Simulation summary

tetragonal In4Ba (I4/mmm, No. 139) / PBEsol / length of lattice vector a 4.937 Å / c lattice constant 11.98 Å
orthorhombic MoWC (P21212, No. 18) / r²SCAN / length of lattice vector a 4.722 Å / cell parameter along the b axis 5.206 Å / c lattice constant 6.065 Å
rhombohedral TaLaBa2O6 (R-3, No. 148) / PBEsol / length of lattice vector a 6.122 Å / c lattice constant 14.65 Å
cubic perovskite barium ruthenate (Pm-3m, No. 221), Na_Ba, sublattice concentration 1/7 / PBEsol / length of lattice vector a 3.955 Å / ⟨dNN⟩ (dopant site, 12-fold coordination) 2.809 Å / change in cell volume per atom -1.554 %
tetragonal GaCu2BSe4 (I-4, No. 82) / LDA / length of lattice vector a 5.337 Å / c lattice constant 10.38 Å / ρ 5.880 g/cm^3 / mean nearest-neighbor separation 2.181 Å / smallest interatomic separation 2.065 Å
monoclinic AlGa3As4 (Pm, No. 6), Fe_Ga (site 1 of 3), sublattice concentration 1/12 / PBEsol / length of lattice vector a 6.600 Å / cell parameter along the b axis 4.005 Å / c lattice constant 6.932 Å / ⟨dNN⟩ (dopant site, 4-fold coordination) 2.394 Å / change in cell volume per atom -0.426 %
trigonal Cd2SeTe (P3m1, No. 156), S_Se (site 3 of 3), sublattice concentration 1/9 / r²SCAN / length of lattice vector a 4.480 Å / c lattice constant 21.94 Å / ⟨dNN⟩ (dopant site, 4-fold coordination) 2.604 Å / change in cell volume per atom -0.686 %
monoclinic Ge3Si3N8 (C2, No. 5), C_N (site 2 of 4), sublattice concentration 1/16 / PBEsol / length of lattice vector a 9.453 Å / cell parameter along the b axis 6.663 Å / c lattice constant 6.605 Å / ⟨dNN⟩ (dopant site, 3-fold coordination) 1.863 Å / change in cell volume per atom 1.151 %
orthorhombic NbRuO4 (Cmmm, No. 65) / PBEsol / length of lattice vector a 6.493 Å / cell parameter along the b axis 6.594 Å / c lattice constant 3.093 Å
orthorhombic Hg2CdTe3 (Imm2, No. 44) / PBEsol / length of lattice vector a 4.618 Å / cell parameter along the b axis 13.82 Å / c lattice constant 6.488 Å / ρ 7.192 g/cm^3 / mean nearest-neighbor separation 2.816 Å / smallest interatomic separation 2.814 Å
trigonal NbVCN (P3m1, No. 156) / PBEsol / length of lattice vector a 2.884 Å / c lattice constant 5.475 Å / ρ 7.151 g/cm^3 / mean nearest-neighbor separation 2.126 Å / smallest interatomic separation 2.093 Å
Al8P3As5 (Cm), Se substituting for As (site 3 of 5), 1 in 10 / PBE / length of lattice vector a 26.09 Å / cell parameter along the b axis 3.996 Å / c lattice constant 6.928 Å / ⟨dNN⟩ (dopant site, 4-fold coordination) 2.557 Å / change in cell volume per atom -0.292 %
cubic Si4GeC3 (P-43m, No. 215), N_Ge, 25% N substitution / PBE / length of lattice vector a 4.592 Å / ⟨dNN⟩ (dopant site, 4-fold coordination) 1.939 Å / change in cell volume per atom -5.752 %
ScAsSeTe2, atomically thin sheet / PBE / length of lattice vector a 4.008 Å / mean nearest-neighbor separation 2.823 Å / separation of the outermost nuclei along the surface normal 6.654 Å / mean nearest-neighbour (NN) distance of arsenic for a coordination number of 6 2.857 Å
rhombohedral Ga2TeSe (R3m, No. 160), -0.5% biaxial strain in the (0001) plane, indexed on the ordered cell / PBE+D3(BJ) / length of lattice vector a 3.919 Å / c lattice constant 24.38 Å
cubic Cu2Ni (Fm-3m, No. 225) / PBEsol / length of lattice vector a 5.404 Å / ρ 7.821 g/cm^3 / mean nearest-neighbor separation 2.340 Å / smallest interatomic separation 2.340 Å
half-Heusler FeVSb / PBEsol / length of lattice vector a 5.722 Å; vs experiment: a = 5.823 Å (MgAgAs type (half-Heusler))
rhombohedral NbTaK2O6 (R3m, No. 160), Zr_Nb, sublattice concentration 1/4 / PBE / length of lattice vector a 5.748 Å / c lattice constant 14.11 Å / ⟨dNN⟩ (dopant site, 6-fold coordination) 2.105 Å / change in cell volume per atom 1.657 %
orthorhombic Nb2HfSr3O9 (Cmmm, No. 65) / r²SCAN / length of lattice vector a 5.751 Å / cell parameter along the b axis 17.23 Å / c lattice constant 4.054 Å / ρ 6.375 g/cm^3 / mean nearest-neighbor separation 2.190 Å / mean nearest-neighbour (NN) distance of niobium for a coordination number of 6 2.023 Å
monoclinic Mg2GeSiN4 (Pc, No. 7), C_N (site 1 of 4), sublattice concentration 1/16 / LDA / length of lattice vector a 5.043 Å / cell parameter along the b axis 5.408 Å / c lattice constant 8.243 Å / ⟨dNN⟩ (dopant site, 4-fold coordination) 2.017 Å / change in cell volume per atom 1.173 %
orthorhombic TiZr2HfO8 (C222, No. 21), vanadium substitutional on zirconium, 25% V substitution / PBEsol / length of lattice vector a 5.502 Å / cell parameter along the b axis 10.30 Å / c lattice constant 5.513 Å / ⟨dNN⟩ (dopant site, 6-fold coordination) 1.960 Å / change in cell volume per atom -2.825 %
rhombohedral AlGa4As5 (R3m, No. 160) / PBE / length of lattice vector a 4.077 Å / c lattice constant 49.84 Å
LiSrTiH6 (F-43m), Cd substituting for Li, 1 in 4 / r²SCAN / length of lattice vector a 7.704 Å / ⟨dNN⟩ (dopant site, 6-fold coordination) 1.961 Å / change in cell volume per atom 2.616 %
tetragonal Pb2SSe (P4/mmm, No. 123) / PBEsol / length of lattice vector a 4.249 Å / c lattice constant 6.004 Å